monoclinic C$_{2}$Cs$_{2}$KO$_{6}$ (space group C2/m) was studied in DFT (r2SCAN), where its volume equals 18 Å³/atom.

tetragonal La$_{2}$MgOY (space group P4/mmm) was studied in r2SCAN+rVV10, where its volume equals 25 Å³/atom.

Within r2SCAN+rVV10, tetragonal La$_{2}$Sb$_{2}$Sr (space group P4/mbm) is found to have a volume of 34 Å³/atom.

Within DFT (r2SCAN), monoclinic HfLa$_{2}$P$_{4}$Zr (space group P2/m) is found to have a volume of 22 Å³/atom.

monoclinic Ni$_{3}$S$_{2}$Sb$_{2}$ (space group C2/m) was studied in DFT (r2SCAN), where its volume equals 17 Å³/atom.

monoclinic BeCs$_{2}$O$_{2}$ (space group C2/m) was studied in DFT (r2SCAN), where its volume equals 23 Å³/atom.

rhombohedral C$_{2}$CsFeO$_{6}$ (space group R-3) was studied in r2SCAN+U, where its volume equals 14 Å³/atom.

Tl2TiBrCl5 (space group I4mm) was studied in r2SCAN+rVV10, where its volume equals 26 Å³/atom.

monoclinic CeMg$_{4}$N$_{4}$ (space group C2/m) was studied in DFT (r2SCAN), where its volume equals 13 Å³/atom.

Within DFT (r2SCAN), tetragonal Os$_{2}$Si$_{2}$Th (space group I4/mmm) is found to have a volume of 17 Å³/atom.

Within DFT (r2SCAN), NiPdAgIn (space group F-43m) is found to have a volume of 16 Å³/atom.

Within DFT (r2SCAN), PdAuSb2 (space group P-3m1) is found to have a volume of 22 Å³/atom.